Simulation summary

At the transition-state theory on RPBE//r2SCAN+rVV10 level, the reaction O-Zr(C5H5)(NMe2)2* + O3 → O-Zr(NMe2)2(C5H5O3)* (oxidant's insertion; following O-H* + ZrCp(NMe2)3 → O-Zr(C5H5)(NMe2)2* + HNMe2; the grafted Zr is bonded to one O of the surface) on α-cristobalite SiO2(101) with 4.9 single Si-OH groups per nm² (1.63 nm² supercell) (remark: not checked against measurements; an electron probably moves on adsorption; one determinant describes ozone poorly; the surface has already gained unpaired spins) shows a log10 k (s⁻¹) for barrier crossing from the adsorbed state, 100 °C of 1.5, a log10 k (s⁻¹) for barrier crossing from the adsorbed state, 200 °C of 3.6, a log10 k (s⁻¹) for barrier crossing from the adsorbed state, 300 °C of 5.0 and a log10 k (s⁻¹) for barrier crossing from the adsorbed state, 400 °C of 6.0.

At the transition-state theory on rev-vdW-DF2//r2SCAN+rVV10 level, the reaction SiCl2* → SiCl* + Cl* (decomposition of an adsorbed fragment; the group's Cl moves to a surface Ge atom that is bonded to its site) bridging neighbouring atoms of two dimers in one row (Ge and Ge) on otherwise clean Si(001)-2×1, with its top layer of Ge (2.36 nm² cell) (remark: r2SCAN+rVV10 missed its lab check on barriers; the reference surface relaxed to a lower form) shows a log10 of the rate constant in s⁻¹ at 400 °C of 8.1, a log10 of the rate constant in s⁻¹ at 600 °C of 9.1, a log10 of the rate constant in s⁻¹ at 800 °C of 9.8 and a log10 of the rate constant in s⁻¹ at 1000 °C of 10.3.